Crystal, Symmetry, Method, Result
C2 Nb1 V1, P-6m2, DFT-PBE, formation energy -0.47 eV per atom
Mo1 Te4 V1, P-6m2, DFT-PBEsol, density of states within about 0.2 eV of the Fermi level 0.293 states/eV per atom; spin polarisation near the Fermi level -25.05 %; largest spin moment on one atom 0.829 μB